Computed values

1. sapphire (Al₂O₃), Zn_Al-C_O pair, charge 0, spin 1/2, about C1 symmetry, nucleus: Zn with 4 O at 1.93 to 2.11 Å, part of the defect, 2.46 Å from the atom with the most spin: PBEsol on HSE06 geometries (remark: this charge is never the stable one) eQV_zz/h (⁶⁷Zn) 19.3 MHz, spin density integrated over the atom's Voronoi cell 0.041 electrons
2. initially clean Ru(10-10) after adsorption of 6.5 Br atoms per nm², removal of one surface atom as Ru(g), surface unit cell of 0.92 nm²: RPBE//r2SCAN+rVV10 (remark: not checked against measurements; an upper bound; its electronic state is in doubt; r2SCAN+rVV10's magnetism here may be an artefact) minimum removal energy over the sites sampled, any ligands coming from the surface 6.35 eV
3. reaction dmbd* → CH3C(CH)C(CH2)CH3* + H* on Al/Ru-terminated RuAl(110), dmbd: 2,3-dimethylbutadiene: rev-vdW-DF2 stretched C-H bond length in the TS geometry (bond breaking) 1.59 Å, TS imaginary mode frequency with a frozen slab (absolute value) 827 cm-1, q_ads(TS), net Bader charge -0.81 e, ΔZPE‡ (forward) -0.19 eV
4. H at the Ru(0001)/O-terminated α-quartz SiO₂(0001) coincidence interface, preferred site, area per solute 0.82 nm², surface cell ratio 13:4, relative rotation 13.9°, residual SiO₂ strain -0.9% / -0.9%: r2SCAN meta-GGA (remark: an idealized interface, with no sites tried inside the SiO2) smallest H-O spacing around the H solute 1.04 Å, Bader charge on the H solute atom 0.66 e, site volume of the H solute from Voronoi tessellation 10.7 Å³
5. HfO₂/SiO₂ on Si₀.₇₅Ge₀.₂₅(001) pseudomorphically strained to Si, Si atom (bonded to 1 H at 1.55 Å, 2 Si at 2.36 to 2.38 Å and 1 P at 2.37 Å; bonded to the added H and P; 1.3 Å into the Si0.75Ge0.25 from the Si0.75Ge0.25/SiO2 interface at the channel's upper face) at P on Si's site with added H (charge 0; 1.9 Å into the Si0.75Ge0.25 from the Si0.75Ge0.25/SiO2 interface at the channel's upper face) in a stack: PBEsol ΔSCF on HSE06 geometries (remark: atoms' shifts narrowly missed their lab check; one small model of the interface; the alloy is an ordered stand-in; the frozen core made Si's shifts 12% too large in test molecules) Si 2p chemical shift relative to the same atom in the absence of the defect 0.27 eV, ΔEB^initial(Si 2p) vs. the same atom without the defect 0.20 eV, contribution of final-state screening to the silicon 2p XPS shift compared with the same atom without the defect 0.07 eV
6. C-doped AlSb (F-43m, 6.25% of Sb sites substituted, 1.1×10²¹ cm⁻³), non-SOC calculation, ordered array of charge-neutral dopants, undoped r2SCAN+rVV10 cell parameters: HSE06 on r2SCAN geometries (remark: not checked against measurements) Fermi level depth below the valence band maximum (undoped host, rigid-band approximation, same hole concentration) 0.277 eV, g(EF) of the undoped host in the rigid-band model at equal hole concentration 6.1e+21 per eV per cm³
7. amorphous ternary oxide containing gallium and zinc in a mole ratio of 2 to 1, O atom (bonded to 2 Ga and 1 Zn at 1.87 to 2.02 Å) (the higher in coupling of 2 such), defect-free, melt-quenched sample 8: HSE06 on r2SCAN geometries (remark: such values missed their lab check; a learned potential made the glass) ¹⁷O quadrupole coupling constant (C_Q) 6.40 MHz
8. clean C54-TiSi₂(001) slab, surface Si atom (bonded to 3 Si and 4 Ti, and to O of the adsorbate; level with the adsorbate-free surface's top heavy atom) beside intact adsorbed SO2, adsorbed at a surface density of 0.64 × 10¹⁴ per cm²: r2SCAN+rVV10 (remark: the thin slab distorts; the surface is metastable, as it has a lower form; at best metastable, as a reacted form is lower) smallest bond length d(Si–Si) 2.49 Å, length of the longest silicon–silicon bond 2.60 Å, minimum Si–Ti bond length 2.59 Å, longest Si-Ti bond distance 2.98 Å, distance from surface Si to the bonded O atom of the adsorbate 1.88 Å
9. Al(CH₃)₃Cl* + Rh(CO)₂* → Al(CH₃)₂Cl* + Rh(CH₃)(CO)₂* on Rh(100): harmonic transition-state theory on r2SCAN+rVV10//rev-vdW-DF2 (remark: the same calculation in rev-vdW-DF2 missed its lab check on barriers; the path may rise further; only an estimate, as no saddle converged; further bonds break past the saddle) log10 of the reverse reaction rate per site in s⁻¹ at unit coverages and 300 °C -1.8
10. Zn at the Σ19(331)[1-10] STGB in fcc Cu, Cu-site substitution in the boundary plane, coverage one solute per 1.11 nm²: r2SCAN meta-GGA (remark: this method missed its lab check) segregation energy relative to a substitutional site in bulk Cu (negative = favorable segregation) -0.07 eV
11. hydroxylated rutile SnO2(110), with 4.7 terminal OH and 4.7 bridging OH per nm², ordered monolayer of the silanetriol C18H40O3Si (O-H* + R-Si(OH)3 → O-Si(OH)2R* + H2O, R = octadecyl), Γ = 4.66 molecules nm⁻², 2/cell: rev-vdW-DF2 (remark: this kind of calculation missed its lab check; sensitive to the slab's thickness; the silanes aren't cross-linked) monolayer thickness (top atom of the uncoated surface to top atom of the molecules, excluding H) 20.6 Å
12. O-vacancy complex with 2 N in place of 2 neighboring O, near the interface between amorphous HfO₂ and the amorphous In₂O₃ beneath it, 0.6 angstroms inside the In₂O₃ (amorphous) from interface 1: TASK (remark: one site in one model; a metastable level in HSE06; the glass itself may hold the carrier; a nearby site is lower; a lower state of another sort isn't counted; includes a wider rearrangement of the stack; an unsure charge correction; the same calculation in HSE06 missed its lab check) trap energy ET − EV for the +5/+4 transition, with respect to the a-In₂O₃ valence band 1.79 eV
13. F₂ on hydroxylated β-Ga₂O₃(010) carrying 5.8 on-top and 5.8 bridging OH groups per square nanometre, associative (non-dissociative) adsorption at 0.73 nm⁻²: r2SCAN+rVV10 (remark: partly dissociated, with a bond stretched by over 18%; at best metastable, as a reacted form is lower in r2SCAN+rVV10) adsorbate net charge from Bader analysis -0.45 e, vacuum-level change caused by the adsorbate 0.63 eV
14. amorphous ternary oxide containing indium and gallium in a mole ratio of 1 to 5, O atom (bonded to 3 Ga at 1.81 to 2.01 Å), defect-free, melt-quenched sample 8: HSE06 on r2SCAN geometries (remark: such values missed their lab check; a learned potential made the glass) ¹⁷O quadrupole coupling constant (C_Q) 5.32 MHz
15. gaseous Co(CO)2(NO)(py), name: dicarbonyl(nitrosyl)(pyridine)cobalt: B2GP-PLYP-D3(BJ)//ωB97X-D3(BJ) (remark: not checked against measurements) IE_ad 7.27 eV, vertical first electron affinity -0.07 eV, adiabatic electron affinity EA_ad (anion fragments into a weakly bound complex) 0.80 eV, VDE (fragmented anion, loosely held together) 2.14 eV
16. cubic MgZn₇Se₈ (F-43m, No. 216), Taᵢ center, ordered alloy: r2SCAN meta-GGA tantalum Bader net charge at a total defect charge of +5 1.83 e, tantalum Bader net charge at a total defect charge of +3 1.49 e, tantalum Bader net charge at a total defect charge of +2 1.22 e, tantalum Bader net charge at a total defect charge of +1 1.11 e